PET-MAD-S 1.6 (machine-learned potential) run on Si₃C₂Ge (space group I-4m2, #119) finished: Hill shear modulus = 97.18 GPa, Young's modulus (Voigt–Reuss–Hill average) = 243.2 GPa, C11 = 272.8 GPa, C12 = 97.15 GPa, C13 = 108.8 GPa, C33 = 294.5 GPa
r²SCAN run on (1 0 1) CuO surface (space group P4₂/mmc, #131), 15.1 Å film finished: mean nearest-neighbor separation = 1.896 Å, film thickness measured between the outermost atomic centers = 13.62 Å, smallest interatomic separation = 1.831 Å
GGA-PBEsol run on AuAg₃ (space group Pmmn, #59) finished: formation energy per atom = -0.04 eV per atom
GGA-PBE run on Tl2HF, sheet (remark: doubtful) finished: electron affinity (EA) = 3.13 eV